r2SCAN+rVV10 predicts that a metal-ferroelectric-metal stack of (111)-oriented Pca2_1 Hf₀.₅Zr₀.₅O₂ and Rh(111) electrodes at zero bias (t_FE = 8 cation layers, ordered cations, fcc-Rh strained to the FE lattice, abrupt monodomain model, P vs. cubic fluorite, layer 1 at the interface P points away from) (remark: not checked against measurements) has an out-of-plane polar offset Δz(cation–anion) at cation plane 7 of 0.17 Å and an out-of-plane polar offset Δz(cation–anion) at cation plane 8 of 0.23 Å. HSE06 at r2SCAN's lattice predicts that B on Si's site next to Ti on Si's site in beta-Si3N4 (P63/m) (charge -1, Cs symmetry, local vibrational mode: the 3rd highest of 3, mostly of atoms other than the defect's B, in a phonon gap) (remark: its lab check passed, but had no case like this; may lie within the host's longitudinal optical band) has a harmonic vibrational frequency of 773 cm⁻¹. r2SCAN-D4//ωB97X-D3(BJ) gives the removal of one bromine atom from an isolated InOBr molecule to leave InO (remark: not checked against measurements) a bond dissociation energy (BDE) at 0 K of 2.88 eV. rev-vdW-DF2 gives CH₂CHCH₂ dissociation into CH₂CH and CH₂ on the Ni-terminated (100) surface of δ-Ni₂Si (lattice axes b < a < c) (remark: not checked against measurements) a Δ_rE for separately adsorbed species of 0.84 eV. DD-PBE0 on HSE06 geometries predicts that Si on the Hf site next to C on the O site in monoclinic hafnium oxide (P2₁/c, monoclinic) (charge +3, spin 1/2, on the O site with 3 Hf at a mean 2.08 Å, about C1 symmetry, nucleus: Hf with 7 O at 2.02 to 2.32 Å, 3.35 Å from the atom with the most spin) (remark: the isotropic part lacks core polarization) has an isotropic component of the ¹⁷⁷Hf hyperfine tensor of 10.2 MHz and a ¹⁷⁷Hf dipolar HFC A_dip (A∥ = A_iso + 2A_dip) of 0.84 MHz. transition-state theory on RPBE//r2SCAN+rVV10 gives the reaction H* + H* → H2(g) (recombinative desorption) at the two atoms of one dimer (Si-H and Si-H) on otherwise clean Si(001)-2×1, calculated in a cell of four dimers (1.18 nm² cell) (remark: r2SCAN+rVV10 missed its lab check on barriers) a common logarithm of the reaction rate constant over the barrier (s⁻¹) at T = 400 °C of -3.4, a common logarithm of the reaction rate constant over the barrier (s⁻¹) at T = 600 °C of 0.5, a common logarithm of the reaction rate constant over the barrier (s⁻¹) at T = 800 °C of 2.9 and a common logarithm of the reaction rate constant over the barrier (s⁻¹) at T = 1000 °C of 4.6. ωB97M-V without VV10//ωB97X-D3(BJ) predicts that gaseous GaMe(SH) (name: methyl(sulfanyl)gallium) has a permanent dipole moment (PDM) of 1.57 D. r2SCAN-D4//PBE0-D3(BJ) gives the gas-phase reaction SiCl2(NCMe) → SiCl2 + MeCN (NCMe: acetonitrile) (remark: not checked against measurements) a BDE_298 of 50.5 kJ/mol. rev-vdW-DF2 on r2SCAN+rVV10 geometries predicts that one F atom on free-standing graphene with a six-atom hole (one ring) whose 6 rim atoms each carry one H (remark: r2SCAN+rVV10 missed the one such barrier measured; the top is no saddle, but the path's highest minimum; partly strain, at r2SCAN+rVV10's lattice constant) has an energy at the translocation transition state referenced to the gas-phase atom of -2.99 eV and an energy relative to ½ F2 (at the transition state for passing through) of -1.82 eV. LAK on r2SCAN geometries gives an O atom (bonded to 1 In, 1 Ga and 2 Zn; 2.85 Å from the defect) at an O vacancy holding one H (charge +1; as H on metal; the missing O was bonded to 1 In, 1 Ga and 1 Zn; nearest metals Ga at 1.6 Å, Zn at 2.0 Å, In at 2.4 Å, Zn at 3.5 Å and Zn at 3.7 Å) in amorphous In-Ga-Zn oxide (In:Ga:Zn = 2:1:2) (remark: such values missed their lab check; a learned potential made the glass) an electric quadrupole coupling constant C_Q of the O-17 nucleus of -2.89 MHz. ωB97X-D3(BJ) gives gaseous ScMe3⁺ (doublet, cation of: trimethylscandium) a zero-point energy of 2.707 eV. transition-state theory on optB88-vdW//r2SCAN+rVV10 gives the reaction [C5H13O2Si]* + Ru(chd)(CO)3 → [C5H13O2Si]Ru(chd)(CO)2* + CO (Ru(chd)(CO)3 = tricarbonyl(1,3-cyclohexadiene)ruthenium) at a full inhibitor layer of trimethoxy(propyl)silane (bound by Si(nPr)(OMe)3 + H* → SiC5H13O2* + CH4O; 2.8 per nm²), less one molecule per cell, on a-SiO₂ with a surface OH coverage of 4.1 per nm² (supercell area 1.45 nm², p_gas = 10 Pa) (remark: not checked against measurements; an unconfirmed saddle; one patch of a glass that a learned potential made; the slab has a lower form; with estimated vibrations) a log10 of the first-order rate constant for reaction of the adsorbed species, in s⁻¹, at 250 °C of -5.3.